Simulation summary

TaFeRh2 [P4/mmm], on the lattice of TaRuRh2 by PBEsol+DMFT => largest lasting magnetic moment of any d shell in the paramagnetic regime 1.465 Bohr magnetons, largest instantaneous d-shell magnetic moment 2.201 Bohr magnetons, quasiparticle mass renormalization 2.741
SrCaNi2Zn [Imm2], on the lattice of SrCaPd2Zn by PBEsol+DMFT => largest lasting magnetic moment of any d shell in the paramagnetic regime 0.050 Bohr magnetons, largest instantaneous d-shell magnetic moment 0.881 Bohr magnetons, quasiparticle mass renormalization 1.179
Nb6SbAl [Pm-3], on the lattice of Nb6WAl by PBEsol+DMFT => largest lasting magnetic moment of any d shell in the paramagnetic regime 0.175 Bohr magnetons, largest instantaneous d-shell magnetic moment 1.738 Bohr magnetons, quasiparticle mass renormalization 1.121
YZrNb2Ge2 [P4mm] by PBEsol+DMFT => largest lasting magnetic moment of any d shell in the paramagnetic regime 0.055 Bohr magnetons, largest instantaneous d-shell magnetic moment 1.723 Bohr magnetons, quasiparticle mass renormalization 1.050